Simulation summary

Calculations on an In atom (with a share of the trapped electrons; neighbours O at 2.18, 2.19, 2.22, 2.25 and 2.48 Å; nearest metal In at 2.94 Å; 2.75 Å from the defect) at interstitial H (charge -1; as a hydroxyl; nearest metals Zn at 2.3 Å, Ga at 2.4 Å, Zn at 2.6 Å, Ga at 2.7 Å and Zn at 2.7 Å) in amorphous InGaZnO4 (a-InGaZnO4) with HSE06 ΔSCF on r2SCAN geometries (remark: not checked against measurements; a learned potential made the glass; the structure isn't a minimum in HSE06; it may ionize in a larger cell; metals trap two of the electrons, and in HSE06 such forms are almost never as stable as charge +1; includes a lasting rearrangement of the glass; without the cell's charged background, about 0.2 eV higher per unit of positive charge) yield an In 3d chemical shift in binding energy, referenced to the average of all In sites in the defect-free film of -0.74 eV.